DFT results

With r2SCAN, we obtain for ScAg$_{3}$ in P4/nmm a formation energy of -0.06 eV atom⁻¹.
In experiments on Y2S3 (monoclinic, P21/m), the band gap is 2.58 eV. With HSE12, we obtain for yttrium sulfide in Fddd a calculated lowest direct bandgap of 3.114 eV.
With PBEsol, we obtain for Rh4NiAgAl6 in C2/m (remark: without LO-TO splitting) a top zone-centre optical mode of 358 cm^-1.
With PBEsol, we obtain for Ru3Co3Ni in I4mm (-1.5% biaxial strain in the (001) plane) a density of electronic states g(E) within roughly 0.2 eV on either side of the Fermi level of 1.327 states/eV per atom, a DOS spin polarization near E$_{F}$ of -15.08 %, a maximum spin magnetic moment on a single atom of 1.112 Bohr magnetons, a strain energy per atom of 6.861 meV/atom and a direction-averaged in-plane stress σ$_{ip}$ (positive for tension) of -6.439 GPa.
With PBEsol, we obtain for Sb$_{4}$MnSe$_{8}$ in R$\bar{3}$m (+2.4% biaxial strain in the (0001) plane) a magnetic moment per atom of 0.29 μ_B/atom.
Calculations on CaMgSn$_{2}$O$_{6}$ in Pmn2$_{1}$ with B1WC yield a calculated lowest direct bandgap of 3.819 eV.
Calculations on Y$_{2}$CoIr$_{2}$Rh in C2/m with PBEsol yield a formation energy of -0.66 eV atom⁻¹.
With PBEsol, we obtain for Rb$_{3}$ErV$_{2}$O$_{8}$ in P$\bar{3}$m1 (+2.4% biaxial strain in the (11-20) plane) (remark: not the ground state) a magnetic moment per atom of 0.21 μ_B/atom.
With LAK, we obtain for AgGaSTe in Ima2 (at 4.5 GPa) an average electron effective mass of 0.32 m0.
Calculations on Ge$_{3}$SnSeTe$_{3}$ in R3m with r2SCAN yield an average electron effective mass of 0.23 m0.
With HISS, we obtain for ZrGa$_{12}$ in Fm$\bar{3}$m a density of electronic states g(E) within roughly 0.4 eV on either side of the Fermi level of 0.309 states/eV per atom.
Calculations on C$_{5}$H$_{4}$N$_{2}$O$_{3}$Se$_{2}$ in P$\bar{1}$ (at 3 GPa) with revPBE0 yield a calculated E$_{g}$ of 3.51 eV.
With MEAM (force field), we obtain for TiNi$_{4}$Al$_{5}$ in P4/mmm (-1% biaxial strain in the (001) plane) (remark: doubtful: it relaxed to a cell whose proportions differ from the given one's by over 8%) a strain energy per atom of 0.982 meV/atom and a direction-averaged in-plane stress σ$_{ip}$ (positive for tension) of -1.104 GPa.
With HSE06, we obtain for VCo4Si5 in P3m1 a density of electronic states g(E) within roughly 0.2 eV on either side of the Fermi level of 0.297 states/eV per atom.
With SOGGA, we obtain for WMo$_{2}$Se$_{4}$Te$_{2}$ in P3m1 (+3.6% uniaxial strain along [11-20]) a calculated lowest direct bandgap of 0.659 eV.
With MACE-MPA-0 (machine-learned potential), we obtain for HfV4CN4 in R3m a lowest Γ-point phonon frequency excluding acoustic modes (imaginary reported as negative) of 79.85 cm^-1.
Calculations on H$_{2}$Ca$_{2}$O$_{3}$ in P$\bar{3}$m1 (+0.8% uniaxial strain along [11-20]) with rev-vdW-DF2 yield an onset energy of strong light absorption (abs. coeff. 10/μm) of 4.993 eV, an optical reflectance for 589 nm light of 8.270 %, a refractive index at a wavelength of 589 nm of 1.807, an extinction coefficient at 589 nm of 0.000, a refractive index at a wavelength of 193 nm of 1.897 and an extinction coefficient at 193 nm of 0.424.
With PET-OMat-S (machine-learned potential), we obtain for LaFe2Ge in P63/mmc an isotropic shear modulus μ (Hill approximation) of 33.84 GPa, a Young's modulus E in the Hill approximation of 90.28 GPa, an elastic stiffness coefficient c$_{11}$ of 185.8 GPa, an elastic stiffness coefficient c$_{12}$ of 84.71 GPa, an elastic stiffness coefficient c$_{13}$ of 44.32 GPa and an elastic stiffness coefficient c$_{33}$ of 126.0 GPa.
With r2SCAN, we obtain for CaIrPb$_{2}$ in Cmcm (+1% biaxial strain in the (001) plane) a maximum first-shell Ir–neighbour separation r$_{max}$ of 3.309 Å and a strain along the (001) plane normal of -1.339 %.
Calculations on BaCuMnSe3 in P21/m with vdW-DF yield a magnetic moment per atom of 0.67 μ_B/atom.
With rev-vdW-DF2, we obtain for NbSn2S6 in C2/m (-3% uniaxial strain along [001]) an atomic volume of 21.9 Å^3/atom.
With HSE06, we obtain for Ga3Al2P4As in R3m (+1.5% biaxial strain in the (0001) plane) an atomic volume of 21.4 Å^3/atom.
Calculations on HfZr$_{2}$VTe$_{8}$ in P2/m with HSE06+D3(BJ) yield a density of electronic states g(E) within roughly 0.4 eV on either side of the Fermi level of 0.228 states/eV per atom, a DOS spin polarization near E$_{F}$ of 18.54 % and a maximum spin magnetic moment on a single atom of 1.965 Bohr magnetons.
With PET-OMat-S (machine-learned potential), we obtain for SmAlH$_{6}$ in R$\bar{3}$m an atomic volume of 9.0 Å^3/atom.